Relaxed structures from a DFT study of these cases:
- an O vacancy with added H near the interface of amorphous Al2O3 on amorphous SiO2
- an O vacancy near the interface of amorphous Al2O3 on amorphous SiO2

They can include metastable forms and reference structures, such as a clean host or a free molecule. Learned potentials proposed many of the starting structures, and made any amorphous part.

A periodic cell (Al52HO147Si35, charge +3), relaxed in r2SCAN:
235
Lattice="11 0 0 0 11 0 0 0 24.3453" pbc="T T T"
Al 5.419 1.032 0.034
Al 2.489 2.823 0.07
Si 7.06 7.426 0.219
O 3.925 8.928 0.235
O 0.959 1.982 0.315
O 3.055 6.127 0.295
O 4.103 2.127 0.433
Si 8.876 5.218 0.381
Al 5.994 4.801 0.566
O 2.111 10.544 0.746
Al 10.532 2.881 0.866
Al 0.443 0.39 1.015
Al 9.867 7.843 1.084
O 7.662 4.387 1.155
O 6.037 6.536 1.179
O 8.076 8.313 1.183
O 9.701 1.416 1.334
Al 3.692 10.22 1.516
O 9.539 6.107 1.613
O 1.795 8.101 1.583
O 5.139 0.214 1.669
O 2.637 3.528 1.748
Al 2.412 6.456 1.852
Al 4.202 2.871 2.108
O 5.44 4.08 2.078
O 10.91 3.551 2.47
O 10.498 8.572 2.515
Al 8.548 1.174 2.605
O 7.491 10.772 2.727
O 1.253 5.547 2.846
Al 7.46 9.028 2.784
Al 1.221 9.328 2.822
O 0.496 10.988 2.781
Al 7.139 4.064 2.939
Al 10.385 5.209 2.883
Al 5.449 6.77 2.892
O 7.113 2.227 2.999
Al 1.587 3.695 3.132
O 5.87 8.423 3.053
O 3.062 9.933 3.131
Al 5.959 0.828 3.16
O 3.699 6.509 3.17
O 4.427 1.948 3.623
O 8.734 4.355 3.716
O 1.651 2.053 3.966
O 6.363 5.596 3.957
O 8.436 8.283 4.051
Al 0.189 1.077 4.241
O 9.369 1.154 4.158
Al 10.249 7.973 4.207
O 10.209 6.238 4.282
O 0.996 8.566 4.437
O 2.819 4.075 4.458
Al 3.891 10.335 4.594
O 5.596 10.84 4.649
Al 3.107 5.762 4.69
Al 3.15 2.329 4.964
Al 9.177 5.124 5.244
O 3.668 8.823 5.545
O 3.027 0.524 5.621
O 0.206 10.769 5.596
Al 9.075 1.887 5.736
O 10.802 2.475 5.664
Al 6.202 5.897 5.734
Al 7.96 8.104 5.741
Al 1.975 8.277 5.818
O 4.393 5.79 5.894
O 1.944 6.538 5.886
Al 6.697 10.981 6.035
O 8.115 6.268 6.132
O 8.047 9.869 6.097
O 7.136 1.663 6.201
O 6.218 7.686 6.212
O 9.868 8.183 6.191
O 8.704 3.604 6.348
Al 1.633 0.02 6.558
O 10.527 5.307 6.56
Al 9.79 10.06 6.602
Al 4.87 8.607 6.777
O 3.493 2.937 6.861
O 6.056 4.473 6.909
Al 10.669 3.574 6.994
O 9.379 0.77 7.116
Al 7.171 3.175 7.107
O 5.735 10.15 7.245
Al 4.243 4.589 7.303
O 1.828 9.369 7.278
Al 1.43 5.728 7.396
Al 9.719 6.672 7.431
O 1.265 3.991 7.635
O 1.282 1.146 7.844
Al 2.23 2.644 8.177
O 3.075 5.756 8.216
Al 10.546 0.937 8.441
O 0.343 6.864 8.353
O 10.407 9.966 8.353
O 10.158 2.733 8.527
O 8.673 7.799 8.544
O 4.144 8.78 8.465
O 9.007 5.336 8.741
O 7.316 3.23 8.909
Al 2.489 9.304 8.929
Al 5.468 9.876 8.926
O 4.457 4.044 9.163
Al 9.032 3.683 9.412
Al 7.938 6.473 9.46
Al 9.658 8.913 9.517
O 5.205 0.39 9.731
Al 6.042 4.069 9.821
O 6.365 5.804 9.94
O 1.978 2.606 9.97
Al 3.358 5.252 9.979
O 6.322 8.765 10.04
O 2.542 10.755 9.968
Al 0.723 6.803 10.07
O 2.032 8.045 10.133
O 10.792 0.686 10.261
O 1.558 5.299 10.303
O 8.147 1.27 10.507
H 7.12 9.163 10.452
Al 6.438 1.245 10.737
O 8.889 9.876 10.739
Al 1.565 1.107 10.853
O 4.17 6.702 10.939
O 10.37 7.71 10.854
O 9.533 3.986 11.02
Si 9.369 0.384 11.096
O 7.949 7.116 11.089
Al 5.999 7.243 11.19
Al 4.039 10.816 11.169
O 6.074 2.946 11.252
Al 1.497 3.813 11.407
Si 3.055 7.825 11.472
O 3.298 4.147 11.727
O 3.876 9.158 11.664
O 5.705 0.242 12.008
O 2.998 0.852 12.147
Si 9.205 7.381 12.087
O 0.786 2.216 12.162
Si 9.221 4.444 12.533
O 9.695 0.75 12.621
O 2.029 7.239 12.55
O 7.6 4.43 12.741
O 0.907 4.798 12.743
O 9.618 5.997 12.761
O 6.15 7.904 12.781
Si 6.467 3.323 12.876
O 8.725 8.439 13.183
Si 10.583 1.96 13.3
Si 3.617 4.093 13.354
O 6.874 1.898 13.535
O 9.758 3.318 13.528
O 5.218 4.045 13.538
Si 6.089 0.453 13.599
Si 1.591 5.984 13.576
Si 3.183 1.125 13.794
Si 7.187 8.57 13.83
O 3.009 2.719 13.973
O 6.947 10.192 14.042
O 3.017 5.382 14.113
O 4.655 0.652 14.285
O 2.135 0.201 14.55
O 0.61 6.601 14.663
O 10.983 1.499 14.76
O 7.114 7.852 15.243
Si 0.964 0.557 15.636
O 0.242 10.239 16.137
Si 10.956 6.526 16.156
O 9.78 5.413 16.297
O 10.272 7.948 16.501
O 1.599 1.351 16.843
Si 6.899 7.866 16.861
O 1.176 6.205 17.134
O 5.414 7.339 17.192
Si 10.686 9.277 17.32
O 7.148 9.428 17.314
O 7.799 6.684 17.484
O 8.189 1.173 17.602
Si 8.843 5.47 17.649
O 1.698 3.716 17.746
O 8.191 3.977 17.846
O 3.249 8.367 17.945
O 9.49 9.98 18.116
Si 8.007 10.59 18.113
Si 1.803 2.185 18.199
Si 1.898 5.246 18.207
O 3.45 5.702 18.166
Si 4.247 7.123 18.268
O 0.744 8.909 18.455
Si 8.032 2.52 18.572
O 3.277 1.892 18.793
O 9.79 5.986 18.855
Si 2.224 8.949 19.048
O 6.56 2.281 19.238
O 0.746 1.66 19.333
O 2.585 10.453 19.432
O 7.322 10.763 19.575
O 1.176 5.35 19.659
O 9.096 2.496 19.816
O 4.755 7.197 19.822
Si 3.346 0.764 19.959
O 4.863 0.404 20.224
Si 6.365 0.946 20.159
Si 10.701 5.789 20.18
O 2.347 7.977 20.331
Si 0.863 1.397 20.956
Si 3.703 7.454 21.044
O 9.835 4.756 21.053
O 2.475 1.312 21.243
Si 9.607 3.195 21.201
O 10.896 7.003 21.192
O 0.198 0.082 21.619
O 6.695 1.293 21.676
O 0.046 2.598 21.652
O 4.281 8.669 21.947
O 3.437 6.18 21.976
O 9.794 9.038 22.188
O 8.51 2.989 22.377
Si 10.916 7.896 22.51
Si 10.141 10.51 22.718
Si 7.766 1.624 22.809
O 1.404 8.453 22.849
O 8.844 0.439 22.855
O 2.532 3.997 23.196
Si 3.5 5.276 23.316
Si 4.936 9.208 23.279
O 5.114 10.774 23.282
O 5.046 4.786 23.529
O 6.309 8.384 23.567
O 7.931 6.241 23.847
O 10.44 7.251 23.928
O 6.954 1.789 24.202
O 9.97 4.191 24.244
O 10.699 10.271 24.241
Al 2.086 8.879 24.334

A periodic cell (Al52HO147Si35, charge +2, net moment 1 μB), relaxed in r2SCAN:
235
Lattice="11 0 0 0 11 0 0 0 24.3453" pbc="T T T"
Al 2.069 8.925 0.007
Al 5.41 1.041 0.051
Al 2.489 2.836 0.08
Si 7.055 7.442 0.239
O 0.956 1.998 0.315
O 3.041 6.134 0.31
O 3.916 8.935 0.253
O 4.111 2.159 0.44
Si 8.857 5.223 0.392
Al 5.972 4.821 0.58
O 2.137 10.588 0.749
Al 10.525 2.89 0.87
Al 0.459 0.406 1.033
Al 9.859 7.837 1.123
O 7.638 4.394 1.153
O 6.027 6.55 1.19
O 8.073 8.322 1.203
O 9.701 1.417 1.328
Al 3.692 10.219 1.548
O 9.521 6.105 1.625
O 1.777 8.128 1.591
O 5.129 0.226 1.675
O 2.624 3.541 1.748
Al 2.392 6.476 1.863
Al 4.189 2.893 2.125
O 5.422 4.105 2.09
O 10.895 3.555 2.472
Al 8.543 1.18 2.601
O 10.482 8.571 2.553
O 7.485 10.781 2.717
O 1.227 5.556 2.834
Al 7.446 9.04 2.808
O 0.496 10.986 2.787
Al 10.363 5.208 2.901
Al 5.432 6.782 2.909
Al 1.206 9.325 2.864
O 7.107 2.24 2.983
Al 7.124 4.079 2.951
O 5.848 8.439 3.04
Al 1.573 3.701 3.136
Al 5.948 0.847 3.166
O 3.68 6.519 3.178
O 3.055 9.923 3.153
O 4.425 1.97 3.628
O 8.722 4.37 3.714
O 1.649 2.054 3.952
O 6.351 5.611 3.967
O 9.368 1.156 4.146
O 8.406 8.277 4.072
Al 0.187 1.084 4.259
O 10.196 6.238 4.296
Al 10.228 7.974 4.252
O 2.803 4.08 4.446
O 0.987 8.553 4.465
Al 3.895 10.312 4.623
O 5.591 10.848 4.625
Al 3.097 5.763 4.704
Al 3.138 2.328 4.975
Al 9.16 5.127 5.261
O 3.009 0.513 5.611
O 10.794 2.487 5.636
O 3.664 8.797 5.561
O 0.198 10.763 5.596
Al 9.064 1.891 5.724
Al 6.188 5.901 5.758
Al 7.931 8.108 5.773
Al 1.972 8.264 5.846
O 4.384 5.771 5.893
O 1.928 6.524 5.89
Al 6.68 10.997 6.034
O 8.091 6.266 6.143
O 8.025 9.877 6.103
O 7.141 1.68 6.158
O 6.191 7.688 6.245
O 9.844 8.185 6.199
O 8.698 3.608 6.328
Al 1.626 0.003 6.568
O 10.503 5.305 6.575
Al 9.767 10.068 6.615
O 3.474 2.928 6.833
Al 4.849 8.63 6.835
O 6.048 4.459 6.91
Al 10.664 3.568 6.989
O 9.382 0.782 7.096
Al 7.181 3.171 7.11
O 5.649 10.2 7.177
Al 4.227 4.576 7.306
O 1.819 9.358 7.294
Al 1.423 5.723 7.413
Al 9.707 6.664 7.466
O 1.264 3.982 7.618
O 1.268 1.143 7.832
Al 2.223 2.631 8.181
O 3.063 5.758 8.217
O 0.331 6.864 8.345
O 10.36 9.973 8.363
Al 10.53 0.932 8.452
O 10.149 2.726 8.5
O 4.175 8.843 8.502
O 8.646 7.787 8.552
O 8.992 5.319 8.79
O 7.341 3.226 8.899
Al 2.513 9.307 8.947
Al 5.591 10.014 8.921
O 4.42 4.021 9.126
Al 9.065 3.647 9.465
Al 7.885 6.456 9.455
Al 9.58 8.95 9.539
O 4.905 0.448 9.688
Al 6.01 4.01 9.786
O 6.324 5.758 9.933
O 1.92 2.605 9.961
Al 3.33 5.229 9.987
O 2.411 10.711 10.015
Al 0.696 6.818 10.064
O 2.025 8.025 10.122
O 6.245 8.705 10.06
O 10.786 0.718 10.27
O 1.522 5.311 10.292
Al 6.485 1.086 10.483
H 7.011 9.136 10.491
O 8.236 1.445 10.651
O 10.333 7.709 10.85
O 8.887 9.934 10.782
Al 1.547 1.099 10.862
O 9.872 3.982 10.979
O 4.136 6.683 10.951
Si 9.39 0.43 11.146
O 5.996 2.801 11.12
O 7.919 7.086 11.085
Al 3.999 10.799 11.133
Al 5.951 7.214 11.184
Al 1.4 3.815 11.37
Si 3.028 7.819 11.47
O 3.254 4.141 11.662
O 3.822 9.156 11.706
O 5.764 0.157 11.879
O 3.003 0.862 12.126
Si 9.181 7.341 12.073
O 0.813 2.204 12.204
O 7.681 4.273 12.386
Si 9.316 4.39 12.448
O 1.994 7.227 12.544
O 9.785 0.687 12.686
Si 6.495 3.231 12.667
O 0.901 4.777 12.767
O 9.591 5.956 12.756
O 6.132 7.844 12.791
O 8.717 8.385 13.186
Si 10.616 1.944 13.334
Si 3.687 4.094 13.255
O 5.307 4.085 13.327
Si 6.122 0.406 13.459
O 6.876 1.868 13.451
O 9.741 3.283 13.517
Si 1.625 5.957 13.564
Si 3.239 1.129 13.748
Si 7.176 8.54 13.807
O 3.142 2.728 13.947
O 3.082 5.373 14.04
O 6.97 10.164 13.986
O 4.697 0.581 14.18
O 2.183 0.253 14.559
O 0.674 6.556 14.694
O 0.026 1.557 14.82
O 7.101 7.854 15.245
Si 1.019 0.587 15.644
O 0.296 10.256 16.125
Si 10.995 6.524 16.167
O 9.816 5.416 16.33
O 10.317 7.957 16.484
O 1.653 1.341 16.882
Si 6.91 7.874 16.857
O 1.191 6.228 17.185
O 5.436 7.334 17.226
Si 10.718 9.296 17.293
O 7.154 9.437 17.312
O 7.828 6.706 17.485
O 8.2 1.191 17.602
Si 8.866 5.488 17.667
O 1.713 3.727 17.766
O 8.206 3.996 17.873
O 3.264 8.37 17.956
O 9.508 9.996 18.073
Si 8.023 10.601 18.093
Si 1.832 2.196 18.222
Si 1.912 5.253 18.239
O 3.466 5.706 18.205
Si 4.262 7.129 18.293
O 0.757 8.94 18.454
Si 8.05 2.53 18.581
O 3.303 1.924 18.836
O 9.797 6.005 18.887
Si 2.236 8.966 19.049
O 6.582 2.285 19.257
O 0.771 1.672 19.353
O 2.611 10.469 19.429
O 7.348 10.763 19.562
O 1.185 5.344 19.691
O 9.119 2.493 19.822
O 4.756 7.215 19.85
Si 3.369 0.773 19.978
O 4.886 0.403 20.229
Si 6.391 0.938 20.161
Si 10.709 5.789 20.207
O 2.345 7.999 20.338
Si 0.882 1.399 20.972
O 9.841 4.749 21.069
Si 3.695 7.473 21.064
Si 9.618 3.188 21.212
O 10.906 6.992 21.231
O 2.494 1.304 21.267
O 0.211 0.08 21.617
O 6.726 1.257 21.681
O 0.057 2.594 21.671
O 3.417 6.197 21.987
O 4.277 8.683 21.966
O 9.809 9.041 22.204
O 8.513 2.978 22.378
Si 10.927 7.9 22.541
Si 10.166 10.513 22.731
Si 7.778 1.611 22.824
O 8.872 0.441 22.883
O 1.417 8.459 22.863
O 2.529 4.007 23.199
Si 3.487 5.293 23.328
Si 4.926 9.222 23.303
O 5.099 10.789 23.292
O 5.038 4.812 23.532
O 6.305 8.405 23.587
O 7.928 6.263 23.858
O 10.449 7.271 23.963
O 6.954 1.78 24.205
O 9.95 4.197 24.248
O 10.745 10.279 24.245

A periodic cell (Al52HO147Si35, charge +1), relaxed in r2SCAN:
235
Lattice="11 0 0 0 11 0 0 0 24.3453" pbc="T T T"
Al 1.881 9.161 0.007
Al 5.403 1.061 0.057
Al 2.483 2.846 0.078
O 3.814 8.991 0.235
O 0.92 2.044 0.284
Si 7.003 7.472 0.254
O 4.135 2.216 0.438
Si 8.781 5.226 0.397
O 3.039 6.116 0.354
Al 5.899 4.853 0.614
O 2.208 10.771 0.811
Al 10.487 2.911 0.857
Al 0.498 0.483 1.11
O 7.566 4.412 1.164
O 5.98 6.577 1.205
Al 9.825 7.811 1.15
O 8.049 8.337 1.202
O 9.73 1.405 1.361
O 9.468 6.092 1.629
O 1.721 8.226 1.563
Al 3.7 10.216 1.583
O 5.13 0.244 1.673
O 2.579 3.52 1.746
Al 2.34 6.564 1.854
Al 4.151 2.91 2.144
O 5.364 4.139 2.123
O 10.851 3.585 2.454
Al 8.536 1.202 2.62
O 10.444 8.572 2.566
O 7.484 10.803 2.715
O 1.173 5.598 2.791
Al 7.418 9.066 2.807
O 0.487 10.996 2.834
Al 10.309 5.217 2.923
Al 5.379 6.82 2.927
Al 1.186 9.341 2.915
O 7.086 2.262 2.955
Al 7.072 4.107 2.975
O 5.811 8.479 3.005
Al 1.535 3.742 3.125
Al 5.927 0.871 3.172
O 3.621 6.582 3.189
O 3.043 9.911 3.179
O 4.395 1.987 3.635
O 8.673 4.387 3.736
O 1.596 2.103 3.963
O 6.3 5.642 3.968
O 8.364 8.273 4.061
O 9.358 1.196 4.157
Al 0.163 1.118 4.314
O 10.166 6.234 4.329
Al 10.189 7.974 4.257
O 2.784 4.114 4.404
O 0.951 8.539 4.486
O 5.572 10.855 4.599
Al 3.064 5.789 4.715
Al 3.881 10.307 4.655
Al 3.092 2.355 4.983
Al 9.111 5.125 5.306
O 2.968 0.525 5.594
O 3.619 8.783 5.566
O 0.176 10.773 5.607
Al 9.033 1.92 5.74
O 10.747 2.548 5.688
Al 7.843 8.114 5.749
Al 6.146 5.909 5.774
O 4.345 5.768 5.899
O 1.877 6.513 5.906
Al 1.939 8.26 5.877
Al 6.639 0.013 6.039
O 7.121 1.694 6.082
O 8.028 6.29 6.12
O 7.974 9.872 6.09
O 6.125 7.703 6.221
O 9.817 8.223 6.173
O 8.646 3.622 6.37
Al 1.611 -0.001 6.581
O 10.403 5.338 6.646
Al 9.709 10.095 6.613
O 3.393 2.955 6.807
O 6.012 4.453 6.91
Al 4.795 8.636 6.871
O 9.357 0.787 7.079
Al 7.125 3.138 7.122
Al 10.548 3.593 7.104
O 5.529 10.233 7.1
Al 4.188 4.574 7.316
O 1.78 9.361 7.31
Al 9.786 6.829 7.39
Al 1.416 5.717 7.454
O 1.185 3.993 7.664
O 1.242 1.133 7.836
Al 2.166 2.637 8.198
O 3.039 5.756 8.228
O 0.343 6.908 8.329
O 10.249 9.945 8.37
Al 10.509 0.888 8.465
O 4.158 8.826 8.503
O 10.104 2.642 8.556
O 8.67 7.634 8.582
O 7.205 3.039 8.878
Al 5.734 10.154 8.87
Al 2.532 9.319 8.959
O 4.351 3.991 9.102
O 8.943 5.002 9.117
Al 7.918 6.276 9.506
O 4.798 0.485 9.609
Al 9.437 8.96 9.572
Al 9.009 3.313 9.726
Al 5.952 3.962 9.742
O 6.277 5.713 9.915
O 1.852 2.615 9.974
Al 3.287 5.21 10.016
O 6.195 8.698 10.033
O 2.378 10.7 10.027
Al 0.671 6.864 10.062
O 2.003 8.048 10.135
Al 6.57 1.07 10.215
O 10.837 0.683 10.292
O 1.473 5.346 10.301
H 6.89 9.178 10.524
O 8.413 1.635 10.603
O 10.293 7.731 10.847
O 8.873 10.006 10.839
Al 1.587 1.091 10.888
O 4.104 6.692 10.932
O 6.005 2.755 11.061
O 10.198 3.803 11.08
O 7.894 7.06 11.073
Al 5.916 7.209 11.107
Al 4.047 10.803 11.068
Si 9.442 0.479 11.163
Al 1.21 3.813 11.324
Si 3.023 7.841 11.467
O 3.25 4.158 11.609
O 3.807 9.181 11.716
O 5.85 0.162 11.752
O 3.079 0.889 12.078
Si 9.16 7.297 12.051
O 7.862 4.122 12.182
O 0.874 2.132 12.299
Si 6.576 3.201 12.549
Si 9.482 4.323 12.461
O 2.001 7.234 12.554
O 9.762 0.716 12.721
O 9.626 5.914 12.706
O 6.1 7.827 12.731
O 0.933 4.755 12.809
Si 3.783 4.117 13.157
O 5.423 4.145 13.179
O 8.702 8.309 13.192
Si 6.185 0.392 13.329
O 6.93 1.861 13.387
Si 10.655 1.912 13.397
O 9.813 3.277 13.627
Si 1.693 5.942 13.555
Si 3.338 1.158 13.682
Si 7.142 8.512 13.743
O 3.306 2.754 13.906
O 7.001 10.14 13.906
O 3.174 5.379 13.982
O 4.776 0.55 14.092
O 2.279 0.315 14.53
O 0.76 6.514 14.726
O 0.033 1.472 14.881
O 7.013 7.808 15.178
Si 1.128 0.564 15.634
O 0.507 10.174 16.103
Si 0.051 6.498 16.173
O 9.863 5.396 16.344
O 10.381 7.936 16.492
Si 6.905 7.859 16.787
O 1.73 1.332 16.885
O 1.217 6.211 17.229
O 7.199 9.431 17.171
O 5.45 7.348 17.265
Si 10.794 9.296 17.254
O 7.847 6.704 17.412
O 8.169 1.219 17.542
Si 8.873 5.488 17.648
O 1.775 3.712 17.822
O 8.185 4.006 17.87
O 9.552 10.068 17.907
O 3.254 8.364 17.97
Si 8.041 10.601 17.954
Si 1.913 2.171 18.229
Si 1.936 5.245 18.286
O 3.487 5.708 18.263
Si 4.27 7.141 18.323
O 0.756 9 18.503
Si 8.085 2.526 18.564
O 3.387 1.894 18.842
O 9.771 6.008 18.896
Si 2.245 8.976 19.074
O 0.857 1.63 19.357
O 6.695 2.244 19.383
O 7.345 10.665 19.414
O 2.703 10.45 19.491
O 9.242 2.493 19.722
O 1.17 5.345 19.72
O 4.754 7.245 19.882
Si 3.449 0.773 20.014
Si 6.504 0.825 20.173
Si 10.688 5.793 20.213
O 4.962 0.436 20.321
O 2.324 7.986 20.346
Si 0.957 1.405 20.976
O 9.84 4.732 21.071
Si 3.679 7.495 21.089
Si 9.646 3.161 21.156
O 10.845 7.006 21.238
O 2.565 1.34 21.285
O 0.325 0.07 21.639
O 0.082 2.582 21.645
O 7.029 0.855 21.672
O 3.402 6.221 22.012
O 4.255 8.726 21.958
O 8.483 2.907 22.253
O 9.841 9.093 22.267
Si 10.925 7.894 22.56
Si 7.884 1.524 22.834
Si 10.316 10.529 22.788
O 1.421 8.436 22.87
O 9.129 0.541 23.121
O 2.514 4.023 23.199
Si 4.851 9.266 23.32
O 5.042 10.835 23.283
Si 3.467 5.312 23.351
O 5.022 4.833 23.53
O 6.236 8.452 23.631
O 7.879 6.293 23.868
O 10.425 7.278 23.979
O 6.968 1.746 24.142
O 9.838 4.176 24.223
O 0.015 10.23 24.267

A periodic cell (Al52HO147Si35, charge +1), relaxed in r2SCAN:
235
Lattice="11 0 0 0 11 0 0 0 24.3453" pbc="T T T"
Al 2.401 8.382 0.041
Al 5.36 0.999 0.131
Al 2.512 2.908 0.148
O 2.888 6.332 0.202
Si 7.138 7.414 0.244
O 1.063 1.946 0.373
Si 8.918 5.152 0.418
O 4.206 8.689 0.358
O 4.088 2.164 0.521
Al 6.019 4.813 0.587
O 2.389 10.276 0.594
Al 0.891 0.205 0.741
Al 10.535 2.808 0.839
O 9.457 1.535 1.163
O 7.67 4.345 1.154
O 6.082 6.542 1.181
Al 9.864 7.754 1.225
O 8.104 8.305 1.247
Al 3.845 10.002 1.6
O 5.145 0.186 1.74
O 9.557 6.033 1.664
O 1.872 7.978 1.696
O 2.644 3.711 1.78
Al 2.395 6.297 1.936
O 5.453 4.114 2.088
Al 4.182 2.958 2.185
O 10.933 3.547 2.398
Al 8.517 1.264 2.544
O 0.636 10.856 2.496
O 10.524 8.532 2.595
Al 7.423 9.094 2.817
O 7.504 10.837 2.777
Al 5.447 6.774 2.913
Al 1.269 9.18 2.861
Al 7.145 4.108 3.002
Al 10.333 5.142 3.009
O 1.208 5.539 2.995
O 5.815 8.463 2.967
O 7.101 2.269 3.111
Al 5.939 0.861 3.249
Al 1.524 3.682 3.213
O 3.703 6.432 3.184
O 3.077 9.863 3.176
O 4.426 1.992 3.636
O 8.774 4.354 3.722
Al 0.333 0.86 3.905
O 9.622 1.364 3.941
O 1.656 1.996 3.925
O 6.383 5.617 3.942
O 8.398 8.409 4.093
O 10.155 6.281 4.331
Al 10.202 8.008 4.322
O 2.786 4.064 4.447
O 0.984 8.552 4.509
Al 3.871 10.289 4.671
O 5.556 10.841 4.684
Al 3.03 5.759 4.767
Al 3.173 2.341 4.993
Al 9.413 2.44 5.332
O 10.868 3.41 5.373
Al 9.138 5.214 5.361
O 0.265 10.884 5.45
O 3.02 0.538 5.61
O 3.558 8.825 5.635
O 4.399 5.726 5.834
Al 6.219 5.955 5.763
Al 7.883 8.231 5.792
O 8.004 6.41 6.029
Al 1.87 8.339 5.967
O 8.39 3.675 6.095
O 1.988 6.599 6.127
O 7.969 10.06 6.114
Al 6.497 0.055 6.217
O 6.104 7.75 6.162
O 9.844 8.374 6.193
Al 9.691 10.459 6.408
Al 1.612 0.157 6.572
O 9.538 1.281 6.658
O 6.558 1.679 6.658
O 3.527 2.969 6.706
O 10.302 5.519 6.754
Al 4.736 8.548 6.895
Al 10.968 3.953 7.013
O 6.098 4.617 7.047
Al 7.116 3.191 7.165
Al 4.332 4.567 7.274
O 5.622 10.017 7.285
O 1.678 9.525 7.367
Al 9.815 6.972 7.606
O 1.261 1.448 7.7
O 1.532 4.245 7.694
Al 1.819 5.963 7.829
Al 2.499 2.816 8.239
O 9.941 10.542 8.203
Al 10.485 1.324 8.273
O 10.136 3.11 8.378
O 3.516 5.881 8.357
O 0.456 7 8.481
O 8.722 8.149 8.524
O 4.024 8.755 8.541
O 8.746 5.72 8.784
O 7.375 3.321 8.975
O 4.256 3.636 9.001
Al 2.453 9.386 9.005
Al 5.769 9.587 9.012
Al 8.533 9.841 9.05
Al 8.998 4.066 9.335
Al 7.747 6.999 9.423
O 5.133 0.097 9.728
O 6.221 7.906 9.665
Al 5.841 3.676 9.833
O 1.922 2.732 9.94
O 2.493 10.864 9.968
Al 3.704 5.328 10.138
O 10.889 0.956 10.15
O 1.718 5.465 10.209
Al 0.674 6.904 10.252
O 1.887 8.242 10.318
O 5.62 5.295 10.433
Al 6.608 0.714 10.572
O 8.313 1.125 10.722
O 9.403 9.834 10.745
Al 1.637 1.238 10.814
O 9.797 4.142 10.894
H 9.959 9.039 10.99
Si 9.689 0.431 11.133
O 5.954 2.426 11.12
O 3.991 6.865 11.138
Al 4.044 10.805 11.127
O 7.8 6.73 11.161
O 10.312 7.45 11.215
Al 1.5 3.954 11.28
Al 5.848 6.96 11.254
Si 2.922 7.979 11.635
O 3.31 4.147 11.687
O 3.689 9.314 11.911
O 5.806 10.936 11.979
O 3.12 0.987 12.072
O 0.927 2.313 12.188
Si 9.043 7.071 12.181
O 7.607 4.01 12.264
Si 9.2 4.277 12.395
Si 6.443 2.997 12.632
O 0.887 4.916 12.632
O 10.126 0.58 12.664
O 1.945 7.359 12.744
O 6.028 7.771 12.805
O 9.332 5.749 13.038
O 8.587 8.268 13.153
Si 10.772 1.955 13.309
O 5.299 3.876 13.345
Si 3.688 4.04 13.287
O 9.722 3.149 13.392
Si 6.102 0.269 13.544
O 6.896 1.702 13.498
Si 1.618 5.975 13.58
Si 3.244 1.121 13.716
Si 7.084 8.421 13.83
O 3.087 2.705 14.005
O 3.067 5.333 14.04
O 6.903 10.03 14.141
O 4.669 0.555 14.221
O 2.138 0.203 14.433
O 0.114 1.654 14.838
O 0.658 6.416 14.773
O 7.063 7.722 15.275
Si 1.071 0.596 15.6
O 0.281 10.326 16.147
Si 10.975 6.512 16.223
O 9.796 5.42 16.445
O 10.325 7.979 16.45
O 1.836 1.319 16.792
Si 6.875 7.832 16.879
O 5.402 7.276 17.238
O 1.148 6.272 17.291
Si 10.69 9.32 17.274
O 7.095 9.41 17.32
O 8.15 1.181 17.607
O 7.806 6.718 17.584
O 1.715 3.734 17.663
Si 8.848 5.504 17.773
O 3.2 8.297 17.913
O 8.195 4.004 17.965
O 9.453 9.985 18.044
Si 1.875 2.209 18.124
Si 7.967 10.586 18.09
Si 1.872 5.223 18.264
O 3.431 5.668 18.277
Si 4.222 7.094 18.296
O 0.712 8.96 18.452
Si 8.01 2.511 18.603
O 3.306 1.985 18.847
O 9.772 6.044 18.995
Si 2.211 8.973 18.991
O 0.748 1.692 19.193
O 6.524 2.278 19.24
O 2.639 10.491 19.227
O 7.297 10.762 19.567
O 1.131 5.206 19.714
O 4.729 7.257 19.844
Si 3.337 0.76 19.914
O 9.058 2.411 19.86
O 4.839 0.385 20.233
Si 6.339 0.943 20.166
Si 10.69 5.711 20.291
O 2.344 8.099 20.349
Si 0.799 1.366 20.802
O 9.736 4.681 21.085
Si 3.677 7.51 21.061
O 2.383 1.184 21.179
Si 9.595 3.11 21.237
O 10.955 0.083 21.276
O 0.014 6.809 21.394
O 0.094 2.587 21.584
O 6.633 1.337 21.675
O 3.387 6.185 21.923
O 4.311 8.622 22.047
O 9.921 8.943 22.137
O 8.592 2.807 22.464
Si 10.103 10.486 22.538
Si 0.026 7.85 22.614
O 8.667 0.191 22.74
Si 7.727 1.492 22.838
O 1.533 8.348 22.921
O 2.499 4.061 23.251
Si 3.442 5.355 23.304
Si 5.062 9.144 23.344
O 5.121 10.717 23.375
O 6.48 8.366 23.506
O 4.972 4.899 23.611
O 8.014 6.223 23.885
O 10.842 10.502 23.959
O 10.512 7.331 24.06
O 6.895 1.719 24.205
O 10.029 4.179 24.222
